According to hybrid DFT (HSE06), Pd on In's site in zinc-blende InP (F-43m) (in its lowest form at each charge) (remark: the same atoms are lower as another defect; the spin is unsure) has a lowest eigenvalue of the elastic dipole tensor in charge state +1, with the Fermi level at the VBM (positive for lattice expansion) of -8.3 eV, a median eigenvalue of Pij for q = +1 and EF = Ev (positive = lattice expansion) of -3.8 eV and a largest principal value of the elastic dipole tensor in charge state +1 with the Fermi level at the VBM (positive for lattice expansion) of -3.6 eV. At the hybrid DFT (HSE06) level, a platinum-on-silicon substitution (PtSi) in 3C-SiC (F-43m) (in its lowest form at each charge) (remark: the spin is unsure; not checked against measurements) shows an algebraically smallest eigenvalue of Pij, the elastic dipole tensor, in the 0 charge state (positive if the crystal expands) of 4.9 eV, a middle principal value of the elastic dipole tensor Pij at q = 0 (positive = expands the crystal) of 11.7 eV and a P1 in the 0 charge state (elastic dipole principal values ordered P1 ≥ P2 ≥ P3, positive for dilatation of the crystal) of 11.7 eV. At the DFT (r2SCAN) level, vanadium (V, which isn't a vacancy) on Ge's site in rutile GeO2 (P42/mnm) (in its lowest form at each charge) (remark: the supercell may bias an open shell's anisotropy; not checked against measurements) shows an algebraically smallest eigenvalue of Pij, the elastic dipole tensor, in the 0 charge state (positive if the crystal expands) of 0.9 eV, a middle principal value of the elastic dipole tensor Pij at q = 0 (positive = expands the crystal) of 2.5 eV and a P1 in the 0 charge state (elastic dipole principal values ordered P1 ≥ P2 ≥ P3, positive for dilatation of the crystal) of 4.9 eV. According to DFT (r2SCAN), an yttrium-on-aluminum substitution next to a magnesium-on-aluminum substitution (YAl–MgAl) in α-Al2O3 (in its lowest form at each charge) (remark: not checked against measurements) has a lowest eigenvalue of the elastic dipole tensor in charge state -1, with the Fermi level at the VBM (positive for lattice expansion) of 17.5 eV, a median eigenvalue of Pij for q = -1 and EF = Ev (positive = lattice expansion) of 33.6 eV and a largest principal value of the elastic dipole tensor in charge state -1 with the Fermi level at the VBM (positive for lattice expansion) of 36.8 eV. According to hybrid DFT (HSE06), Be on Al's site next to Hf on Al's site in wurtzite AlN (P63mc) (in its lowest form at each charge) (remark: not checked against measurements) has a lowest eigenvalue of the elastic dipole tensor in charge state -1, with the Fermi level at the VBM (positive for lattice expansion) of -2.7 eV, a median eigenvalue of Pij for q = -1 and EF = Ev (positive = lattice expansion) of 11.2 eV and a largest principal value of the elastic dipole tensor in charge state -1 with the Fermi level at the VBM (positive for lattice expansion) of 12.6 eV. At the DFT (r2SCAN) level, a nitrogen-site vacancy next to a magnesium-on-boron substitution (VN–MgB) in BN (F-43m) (in its lowest form at each charge) (remark: not checked against measurements) shows a lowest eigenvalue of the elastic dipole tensor in charge state -1, with the Fermi level at the VBM (positive for lattice expansion) of 8.3 eV, a median eigenvalue of Pij for q = -1 and EF = Ev (positive = lattice expansion) of 9.4 eV and a largest principal value of the elastic dipole tensor in charge state -1 with the Fermi level at the VBM (positive for lattice expansion) of 27.8 eV. At the hybrid DFT (HSE06) level, a gallium-site vacancy next to a silicon-on-gallium substitution (VGa–SiGa) in alpha-GaN (in its lowest form at each charge) (remark: not checked against measurements) shows a lowest eigenvalue of the elastic dipole tensor in charge state -2, with the Fermi level at the VBM (positive for lattice expansion) of -5.0 eV, a median eigenvalue of Pij for q = -2 and EF = Ev (positive = lattice expansion) of -2.0 eV and a largest principal value of the elastic dipole tensor in charge state -2 with the Fermi level at the VBM (positive for lattice expansion) of -1.1 eV. According to HSEsol, Ca on Ga's site next to Ti on Ga's site in beta-Ga2O3 (C2/m) (in its lowest form at each charge) (remark: the supercell may bias an open shell's anisotropy; not checked against measurements) has a lowest eigenvalue of the elastic dipole tensor in charge state +1, with the Fermi level at the VBM (positive for lattice expansion) of 8.4 eV, a median eigenvalue of Pij for q = +1 and EF = Ev (positive = lattice expansion) of 13.9 eV and a largest principal value of the elastic dipole tensor in charge state +1 with the Fermi level at the VBM (positive for lattice expansion) of 17.7 eV. According to hybrid DFT (HSE06), B on Si's site next to Pt on Si's site in diamond cubic Si (Fd-3m) (in its lowest form at each charge) has a lowest eigenvalue of the elastic dipole tensor in charge state +1, with the Fermi level at the VBM (positive for lattice expansion) of -12.0 eV, a median eigenvalue of Pij for q = +1 and EF = Ev (positive = lattice expansion) of -12.0 eV and a largest principal value of the elastic dipole tensor in charge state +1 with the Fermi level at the VBM (positive for lattice expansion) of -11.4 eV. At the HSEsol level, F on O's site next to Y on Hf's site in HfSiO4 (I41/amd) (in its lowest form at each charge) (remark: the supercell may bias an open shell's anisotropy; not checked against measurements) shows a lowest eigenvalue of the elastic dipole tensor in charge state +1, with the Fermi level at the VBM (positive for lattice expansion) of 11.0 eV, a median eigenvalue of Pij for q = +1 and EF = Ev (positive = lattice expansion) of 13.1 eV and a largest principal value of the elastic dipole tensor in charge state +1 with the Fermi level at the VBM (positive for lattice expansion) of 18.2 eV. According to DFT (r2SCAN), an oxygen-on-nitrogen substitution next to a hafnium-on-silicon substitution (ON–HfSi) in β-Si3N4 (in its lowest form at each charge) (remark: not checked against measurements) has a lowest eigenvalue of the elastic dipole tensor in charge state +1, with the Fermi level at the VBM (positive for lattice expansion) of 9.3 eV, a median eigenvalue of Pij for q = +1 and EF = Ev (positive = lattice expansion) of 18.3 eV and a largest principal value of the elastic dipole tensor in charge state +1 with the Fermi level at the VBM (positive for lattice expansion) of 21.4 eV. At the hybrid DFT (HSE06) level, Nb on Hf's site next to a vacancy of O in monoclinic HfO2 (P21/c) (in its lowest form at each charge) (remark: the supercell may bias an open shell's anisotropy; not checked against measurements) shows a lowest eigenvalue of the elastic dipole tensor in charge state -1, with the Fermi level at the VBM (positive for lattice expansion) of -2.4 eV, a median eigenvalue of Pij for q = -1 and EF = Ev (positive = lattice expansion) of -1.9 eV and a largest principal value of the elastic dipole tensor in charge state -1 with the Fermi level at the VBM (positive for lattice expansion) of 3.1 eV. According to DFT (r2SCAN), a tin-on-silicon substitution next to a gallium-on-silicon substitution (SnSi–GaSi) in low quartz (SiO2) (in its lowest form at each charge) (remark: the pair may not be bound; not checked against measurements) has a lowest eigenvalue of the elastic dipole tensor in charge state -1, with the Fermi level at the VBM (positive for lattice expansion) of 1.6 eV, a median eigenvalue of Pij for q = -1 and EF = Ev (positive = lattice expansion) of 4.9 eV and a largest principal value of the elastic dipole tensor in charge state -1 with the Fermi level at the VBM (positive for lattice expansion) of 9.8 eV. According to DFT (r2SCAN), Ge on Zr's site next to N on O's site in monoclinic ZrO2 (P21/c) (in its lowest form at each charge) (remark: not checked against measurements) has a lowest eigenvalue of the elastic dipole tensor in charge state +3, with the Fermi level at the VBM (positive for lattice expansion) of -2.6 eV, a median eigenvalue of Pij for q = +3 and EF = Ev (positive = lattice expansion) of 3.6 eV and a largest principal value of the elastic dipole tensor in charge state +3 with the Fermi level at the VBM (positive for lattice expansion) of 6.7 eV. At the DD-r²SCAN level, the aluminum–vacancy pair (VGe–AlGe) in diamond-cubic Ge (in its lowest form at each charge) shows a lowest eigenvalue of the elastic dipole tensor in charge state -3, with the Fermi level at the VBM (positive for lattice expansion) of -26.4 eV, a median eigenvalue of Pij for q = -3 and EF = Ev (positive = lattice expansion) of -3.9 eV and a largest principal value of the elastic dipole tensor in charge state -3 with the Fermi level at the VBM (positive for lattice expansion) of -3.9 eV. According to DFT (r2SCAN), Be on B's site next to a vacancy of B in cubic BAs (F-43m) (in its lowest form at each charge) (remark: the spin is unsure; the pair may not be bound; not checked against measurements) has a lowest eigenvalue of the elastic dipole tensor in charge state -2, with the Fermi level at the VBM (positive for lattice expansion) of -14.5 eV, a median eigenvalue of Pij for q = -2 and EF = Ev (positive = lattice expansion) of 10.2 eV and a largest principal value of the elastic dipole tensor in charge state -2 with the Fermi level at the VBM (positive for lattice expansion) of 10.7 eV. According to DFT (r2SCAN), a nickel-on-tin substitution (NiSn) in rutile SnO2 (in its lowest form at each charge) (remark: not checked against measurements) has an algebraically smallest eigenvalue of Pij, the elastic dipole tensor, in the 0 charge state (positive if the crystal expands) of -15.7 eV, a middle principal value of the elastic dipole tensor Pij at q = 0 (positive = expands the crystal) of -13.3 eV and a P1 in the 0 charge state (elastic dipole principal values ordered P1 ≥ P2 ≥ P3, positive for dilatation of the crystal) of -11.3 eV. According to hybrid DFT (HSE06), N on O's site next to Na on Zn's site in wurtzite ZnO (P63mc) (in its lowest form at each charge) (remark: not checked against measurements) has a lowest eigenvalue of the elastic dipole tensor in charge state +2, with the Fermi level at the VBM (positive for lattice expansion) of 21.3 eV, a median eigenvalue of Pij for q = +2 and EF = Ev (positive = lattice expansion) of 22.7 eV and a largest principal value of the elastic dipole tensor in charge state +2 with the Fermi level at the VBM (positive for lattice expansion) of 27.2 eV. According to hybrid DFT (HSE06), a scandium-on-silicon substitution (ScSi) in sinoite (Si2N2O) (in its lowest form at each charge) (remark: the supercell may bias an open shell's anisotropy; not checked against measurements) has an algebraically smallest eigenvalue of Pij, the elastic dipole tensor, in the 0 charge state (positive if the crystal expands) of 3.4 eV, a middle principal value of the elastic dipole tensor Pij at q = 0 (positive = expands the crystal) of 14.9 eV and a P1 in the 0 charge state (elastic dipole principal values ordered P1 ≥ P2 ≥ P3, positive for dilatation of the crystal) of 17.2 eV. At the DFT (r2SCAN) level, a zirconium-on-yttrium substitution next to a zirconium-on-yttrium substitution (ZrY–ZrY) in bixbyite Y2O3 (in its lowest form at each charge) (remark: the supercell may bias an open shell's anisotropy; not checked against measurements) shows a lowest eigenvalue of the elastic dipole tensor in charge state -1, with the Fermi level at the VBM (positive for lattice expansion) of -8.3 eV, a median eigenvalue of Pij for q = -1 and EF = Ev (positive = lattice expansion) of -5.1 eV and a largest principal value of the elastic dipole tensor in charge state -1 with the Fermi level at the VBM (positive for lattice expansion) of -2.0 eV. At the hybrid DFT (HSE06) level, a titanium-on-magnesium substitution next to a nitrogen-on-oxygen substitution (TiMg–NO) in B1 MgO (in its lowest form at each charge) (remark: the supercell may bias an open shell's anisotropy; not checked against measurements) shows a lowest eigenvalue of the elastic dipole tensor in charge state -1, with the Fermi level at the VBM (positive for lattice expansion) of 7.5 eV, a median eigenvalue of Pij for q = -1 and EF = Ev (positive = lattice expansion) of 8.0 eV and a largest principal value of the elastic dipole tensor in charge state -1 with the Fermi level at the VBM (positive for lattice expansion) of 9.7 eV. At the DFT (r2SCAN) level, La on Zr's site next to N on O's site in ZrSiO4 (I41/amd) (in its lowest form at each charge) (remark: the pair may not be bound; the supercell may bias an open shell's anisotropy; not checked against measurements) shows a lowest eigenvalue of the elastic dipole tensor in charge state -1, with the Fermi level at the VBM (positive for lattice expansion) of 25.4 eV, a median eigenvalue of Pij for q = -1 and EF = Ev (positive = lattice expansion) of 27.3 eV and a largest principal value of the elastic dipole tensor in charge state -1 with the Fermi level at the VBM (positive for lattice expansion) of 30.0 eV. At the DFT (r2SCAN) level, a native oxygen interstitial next to an yttrium-on-lanthanum substitution (O_i–Y_La) in hexagonal La2O3 (P-3m1) (in its lowest form at each charge) (remark: not checked against measurements) shows a lowest eigenvalue of the elastic dipole tensor in charge state -2, with the Fermi level at the VBM (positive for lattice expansion) of 10.1 eV, a median eigenvalue of Pij for q = -2 and EF = Ev (positive = lattice expansion) of 12.5 eV and a largest principal value of the elastic dipole tensor in charge state -2 with the Fermi level at the VBM (positive for lattice expansion) of 16.2 eV. According to DFT (r2SCAN), argon in an interstitial position (Ar_i) in wurtzite BeO (in the lowest form on its migration path) (remark: a rival form or path lies close; not checked against measurements) has an algebraically smallest eigenvalue of Pij, the elastic dipole tensor, in the 0 charge state (positive if the crystal expands) of 24.2 eV, a middle principal value of the elastic dipole tensor Pij at q = 0 (positive = expands the crystal) of 24.2 eV and a P1 in the 0 charge state (elastic dipole principal values ordered P1 ≥ P2 ≥ P3, positive for dilatation of the crystal) of 48.3 eV. At the DD-r²SCAN level, a zinc-on-indium substitution next to a magnesium-on-indium substitution (ZnIn–MgIn) in cubic In2O3 (in its lowest form at each charge) (remark: not checked against measurements) shows an algebraically smallest eigenvalue of Pij, the elastic dipole tensor, in the 0 charge state (positive if the crystal expands) of -13.0 eV, a middle principal value of the elastic dipole tensor Pij at q = 0 (positive = expands the crystal) of -8.0 eV and a P1 in the 0 charge state (elastic dipole principal values ordered P1 ≥ P2 ≥ P3, positive for dilatation of the crystal) of -4.4 eV. At the DD-r²SCAN level, a tungsten-on-hafnium substitution next to a nitrogen-on-oxygen substitution (WHf–NO) in ZrHfO4 (Pc) (an ordered alloy, in its lowest form at each charge) (remark: not checked against measurements) shows a lowest eigenvalue of the elastic dipole tensor in charge state +1, with the Fermi level at the VBM (positive for lattice expansion) of -7.8 eV, a median eigenvalue of Pij for q = +1 and EF = Ev (positive = lattice expansion) of -5.2 eV and a largest principal value of the elastic dipole tensor in charge state +1 with the Fermi level at the VBM (positive for lattice expansion) of 0.7 eV. According to RPBE, Nb on Ti's site next to a vacancy of Ti in alpha-Ti (P63/mmc) (in the lowest form on its migration path) (remark: a rival form or path lies close; the same calculation in PBEsol missed its lab check) has a lowest principal elastic dipole moment (positive sign: defect expands the lattice) of -4.3 eV, a second-largest principal component of the elastic dipole tensor (positive if the defect expands the lattice) of -4.1 eV and a highest principal component of the elastic dipole tensor, P_max (positive for expansion of the host) of -3.0 eV. At the DFT (PBEsol) level, S on O's site next to a vacancy of O in rhombohedral LaAlO3 (R-3c) (in the lowest form on its migration path) (remark: rough, as the host's stress is far from linear; a rival form or path lies close; not checked against measurements) shows a lowest eigenvalue of the elastic dipole tensor in charge state +2, with the Fermi level at the VBM (positive for lattice expansion) of 13.9 eV, a median eigenvalue of Pij for q = +2 and EF = Ev (positive = lattice expansion) of 18.9 eV and a largest principal value of the elastic dipole tensor in charge state +2 with the Fermi level at the VBM (positive for lattice expansion) of 26.1 eV. At the DFT (r2SCAN) level, tin in an interstitial position (Sn_i) in fluorite CaF2 (in the lowest form on its migration path) (remark: depends on the cell's size; a rival form or path lies close; not checked against measurements) shows a lowest eigenvalue of the elastic dipole tensor in charge state +2, with the Fermi level at the VBM (positive for lattice expansion) of 16.0 eV, a median eigenvalue of Pij for q = +2 and EF = Ev (positive = lattice expansion) of 16.0 eV and a largest principal value of the elastic dipole tensor in charge state +2 with the Fermi level at the VBM (positive for lattice expansion) of 18.2 eV.